formula & symmetry & case & functional & calculated smallest valence-to-conduction band gap at the same k-point [eV] & experiment \\
\hline
Br6 Pb1 Sn1 & #146 & two-dimensional (2D) nanosheet, 2L & DFT-PBE & 1.730 & - \\
ilmenite-type MgSnO₃ & #148 & (112̄0) face, thickness t = 10.7 Å & DFT-HSE06 & 2.779 & - \\
Se2 Sn1 Zn1 & #160 & two-dimensional (2D) nanosheet, 2L & HSE06@PBE & 1.375 & - \\
monoclinic InSe & - & two-dimensional (2D) nanosheet, 2L & DFT (LDA) & 1.622 & bulk InSe (rhombohedral, R3m): smallest direct gap 1.35 eV \\
ordered GaAs₀.₅Sb₀.₅ & - & film, in (112̄0) orientation,, ~8 Å slab cut parallel to {110} of the cubic parent structure, with P occupying the outermost As sites & DFT-r2SCAN & 1.240 & - \\
CuPt-ordered InP₀.₅As₀.₅ & #160 & (112̄0) face, thickness t = 8.5 Å & DFT (LDA) & 0.960 & - \\
1T-SnS₂ & - & two-dimensional (2D) nanosheet, 2L & DFT-HSE06 & 2.579 & bulk SnS2 (CdI2 type (C6), P-3m1): smallest direct gap 2.88 eV (direct transition, optical absorption) \\
Ruddlesden-Popper Ba₂PbO₄ & #139 & (001) face, thickness t = 6.6 Å & PBE0@PBE & 3.901 & - \\
P2 Se3 & #14 & two-dimensional (2D) nanosheet, 2L & r2SCAN+D3(BJ) & 2.025 & - \\
Al2 C1 O1 & #187 & (112̄0) face, thickness t = 5.2 Å & r2SCAN+rVV10 & 2.853 & - \\
H1 Si3 & - & two-dimensional (2D) nanosheet, Br substituted for the outermost H atoms & DFT-PBEsol & 1.098 & - \\
CdZnS2 & P3m1 & (11-20) surface, 5.9 Å film & GLLB-SC & 4.152 & - \\